We ran r2SCAN meta-GGA on SiGe (space group F-43m) doped with 3.7×10²⁰ cm⁻³ V occupying 1.56% of the Ge sublattice (neutral dopants arranged periodically in an ordered alloy, fixed undoped r2SCAN cell, without spin-orbit interaction) (remark: not checked against measurements) and found that its mean position of the majority-spin V d resonance in the conduction band with respect to the valence band top is 1.24 eV, its low-energy edge of the majority-spin vanadium d level in the conduction band, referenced to the valence band top is 1.01 eV, its E$_{top}$ − E$_{VBM}$ of the majority-spin V d resonance in the conduction band is 1.59 eV, its occupation of the majority-spin V d level in the conduction band is 0.0 % and its V weight of the majority-spin V d level in the conduction band is 41 %.